crystal & system & method & remark & result \\
\hline
interstitial H near the interface of amorphous HfO2 on amorphous SiO2 & 1.8 Å into the amorphous HfO2 from interface 1, bonded to 1 O at charge +1, bonded to 2 Hf at charge -1 & HISS & one site in one model; its depth differs with its charge; the same calculation in HSE06 missed its lab check & (+1/-1) charge transition level above the a-HfO2 VBM 4.56 eV \\
vacant O site near the boundary between non-crystalline HfO2 and non-crystalline Al2O3 & 1.9 Å from interface 1 on the amorphous Al2O3 side & TASK & one site in one model; a lower structure may be missing; the same calculation in HSE06 missed its lab check & (+2/0) charge transition level above the a-HfO2 VBM 3.56 eV \\